Computed values

* LaVO3 (Pm-3m): AM05 density of states within about 0.2 eV of the Fermi level 0.542 states/eV per atom
* CuLi2As (Fm-3m, no. 225), on the lattice of Li2CuSb: vdW-DF-cx density of states within about 0.2 eV of the Fermi level 0.327 states/eV per atom, mean Fermi velocity 5.200 10⁵ m/s, elastic constant C11 11.93 GPa, elastic constant C12 36.26 GPa, elastic constant C44 43.91 GPa
* hcp hafnium metal: DFT-LDA density of states within about 0.2 eV of the Fermi level 0.810 states/eV per atom, mean Fermi velocity 3.409 10⁵ m/s
* BiTiLa2O6 (P4/mmm, no. 123): revTPSS (remark: doubtful) density of states within about 0.2 eV of the Fermi level 0.442 states/eV per atom